Computed values

ZnGaGeN3 (space group C2221, No. 20), temperature: 300; DFT-r2SCAN; lattice thermal conductivity along the most conductive direction at 300 K (BTE, r2SCAN): 78.05 W/mK; isotopically pure average lattice thermal conductivity at 300 K (r2SCAN, BTE): 80.29 W/mK; Γ_4ph/Γ_total of heat-carrying phonons at 300 K (r2SCAN, BTE): 3.1 %; Λ50 at 300 K (phonon BTE, r2SCAN): 367.7 nm; lattice thermal conductivity along the a axis at 300 K from the Boltzmann transport equation with r2SCAN: 69.07 W/mK; b-axis κl at T = 300 K obtained by solving the BTE with the r²SCAN functional: 71.70 W/mK
BeAl2SnO6 (space group Pnma, No. 62); DFT-HSE06; calculated smallest direct gap: 5.50 eV; crystal density: 5.01 g cm⁻³; decomposition energy ΔEd (compound minus competing phases): 6 meV/atom
NaCa3Zr4N8 (space group R-3m, No. 166); DFT-r2SCAN; crystal density: 4.86 g cm⁻³; decomposition energy ΔEd (compound minus competing phases): 71 meV/atom; E_coh per atom: 5.84 eV atom⁻¹; D(EF): 0.26 per eV per atom
alpha-BiB3O6 (space group C2); r²SCANh; net magnetic moment μ: 0.0 μB per atom
Ta3AsSe2 (space group P-62m, No. 189); DFT-PBEsol; bulk modulus K: 182 GPa
PbBiMnO4 (space group P21); Boltzmann equation in r²SCAN+U; average phonon linewidth-to-frequency ratio at 300 K from the Boltzmann transport equation with r2SCAN+U: 10.68 %
ramsdellite-type titanium dioxide; DFT-r2SCAN; formation energy from the elements: -3.3 eV atom⁻¹; vs observed: TiO2 (rutile, P42/mnm): formation enthalpy -944 kJ/mol (298 K)
AgCdP (space group F-43m, No. 216); DFT-r2SCAN; formation energy from the elements: 0.0 eV atom⁻¹
ordered Ge0.5Si0.5As (space group R3m, No. 160); r²SCAN+rVV10, without spin-orbit coupling, over all directions; me*: 0.28 m0
Mg5N2S2 (space group P-3m1); r²SCAN+rVV10; formation energy from the elements: -1.2 eV atom⁻¹
KMn4O8 (space group Cm, No. 8); DFT-r2SCAN; formation energy from the elements: -2.1 eV atom⁻¹
CdAlGe3Si3AsS (space group R3m), (11-20) surface; DFT-r2SCAN; specific surface energy: 1.1 J m-2
ordered SbAsTe2.5S0.5 (space group R3m, No. 160); rev-vdW-DF2; formation energy from the elements: -0.1 eV atom⁻¹
V3Mo7Se18 (space group R-3m, No. 166); DFT-r2SCAN; shear modulus G: 35 GPa; tensile modulus: 84 GPa
Zn2SbAs (space group Pca21), temperature: 600, bands: hse06, carriers: holes, doping: 19; perturbation theory (r²SCAN); clamped-ion permittivity ε∞ used for AMSET transport calculations: 19.7
Bi2OS2 (space group P4/nmm, No. 129); DFT-r2SCAN; r2SCAN-calculated ε_inf: 13.17